DFT results

When Ca2Zn5Al2 (P4/mmm) is calculated with optPBE-vdW, the minimum optical phonon frequency ω_min at the Γ point (imaginary modes negative) is -46.39 cm⁻¹.
We ran PET-OMat-S (machine-learned potential) on USbAs (P4/nmm) and found that its minimum optical phonon frequency ω_min at the Γ point (imaginary modes negative) is 48.46 cm⁻¹.
When Mg₂Hg₂ZnTe₅ (I4̄m2) is calculated with GGA-PBEsol, the minimum optical phonon frequency ω_min at the Γ point (imaginary modes negative) is 19.14 cm⁻¹.
When NbAu₇ (Fm3̄m) is calculated with WC, the minimum optical phonon frequency ω_min at the Γ point (imaginary modes negative) is 52.21 cm⁻¹.
We ran PET-MAD-S 1.6 (machine-learned potential) on V₂Nb₂C₃ (C2/m) and found that its minimum optical phonon frequency ω_min at the Γ point (imaginary modes negative) is 164.8 cm⁻¹.
We ran GGA-PBEsol on Co₃Ru₂ (P4/mmm) and found that its minimum optical phonon frequency ω_min at the Γ point (imaginary modes negative) is 77.39 cm⁻¹.
When MgHfNi₄ (F4̄3m) is calculated with SevenNet-l3i5 (machine-learned potential), the minimum optical phonon frequency ω_min at the Γ point (imaginary modes negative) is 106.9 cm⁻¹.
We ran GGA-PBEsol on Sr₂ScO₃F (P4/nmm) and found that its minimum optical phonon frequency ω_min at the Γ point (imaginary modes negative) is 49.11 cm⁻¹.
When Ru₃Ni₃GeSi₅ (P4mm) is calculated with HSE, the minimum optical phonon frequency ω_min at the Γ point (imaginary modes negative) is 61.96 cm⁻¹.
We ran PET-OMat-S (machine-learned potential) on Cu₂CrSiSe₄ (I4̄2m) and found that its minimum optical phonon frequency ω_min at the Γ point (imaginary modes negative) is 61.17 cm⁻¹.
When LuWF6 (Fm-3m) is calculated with GGA-PBEsol (remark: doubtful: two programs disagree under PBEsol), the minimum optical phonon frequency ω_min at the Γ point (imaginary modes negative) is 47.61 cm⁻¹.
When PbHg₂ZnTe₄ (I4̄) is calculated with GGA-PBEsol, the minimum optical phonon frequency ω_min at the Γ point (imaginary modes negative) is 15.76 cm⁻¹.
When Mg₂ZnGe₂O₇ (P4̄2₁m) is calculated with rigid-ion Morse (force field), the minimum optical phonon frequency ω_min at the Γ point (imaginary modes negative) is -73.32 cm⁻¹.
We ran GGA-PBEsol on Mg₂CuAlSe₄ (I4̄2m) and found that its minimum optical phonon frequency ω_min at the Γ point (imaginary modes negative) is 60.35 cm⁻¹, its direction-averaged optical dielectric constant is 6.272 and its zero-frequency electronic refractive index (directional average) is 2.505.
When WRu₂Zn (P4/mmm) is calculated with PET-OMat-S (machine-learned potential), the minimum optical phonon frequency ω_min at the Γ point (imaginary modes negative) is 90.60 cm⁻¹.
We ran rVV10 on PbZnTe₂ (R3m) (under biaxial strain of -1% in the (0001) plane) and found that its minimum optical phonon frequency ω_min at the Γ point (imaginary modes negative) is 21.13 cm⁻¹.
When TlKS (Pnma) is calculated with GGA-PBEsol, the minimum optical phonon frequency ω_min at the Γ point (imaginary modes negative) is 19.41 cm⁻¹.
We ran r²SCAN on CoPtNi2Si4 (I4mm) and found that its minimum optical phonon frequency ω_min at the Γ point (imaginary modes negative) is 83.48 cm⁻¹.
We ran MACE-MPA-0 (machine-learned potential) on Cu₃PTe₄ (P4̄3m) and found that its minimum optical phonon frequency ω_min at the Γ point (imaginary modes negative) is 52.43 cm⁻¹.
We ran HSE on Ru₂NiSn₃ (Cmmm) and found that its minimum optical phonon frequency ω_min at the Γ point (imaginary modes negative) is -30.16 cm⁻¹.
We ran PET-MAD-S 1.6 (machine-learned potential) on TaSi₃C₂Ge₂ (P4̄m2) and found that its minimum optical phonon frequency ω_min at the Γ point (imaginary modes negative) is 53.46 cm⁻¹.
When AuGaO₂ (P6₃/mmc) (with the lattice vectors of AgGaO₂) is calculated with GGA-PBEsol, the minimum optical phonon frequency ω_min at the Γ point (imaginary modes negative) is 51.46 cm⁻¹.
We ran PET-MAD-S 1.6 (machine-learned potential) on Pb₇S₅Se₂ (C2/m) and found that its minimum optical phonon frequency ω_min at the Γ point (imaginary modes negative) is 34.14 cm⁻¹.
We ran SevenNet-0 (machine-learned potential) on Co₅Al₂ (R3̄m) and found that its minimum optical phonon frequency ω_min at the Γ point (imaginary modes negative) is 133.7 cm⁻¹.